DFT-PBEsol predicts that boundary diffusion of the substitutional-Cu/Al-site-vacancy pair along the Σ3 (112) symmetric tilt boundary with [1-10] tilt axis in CsCl-type IrAl (remark: not checked against measurements) has a segregation energy from the same defect in bulk IrAl (negative if bound) of 0.49 eV.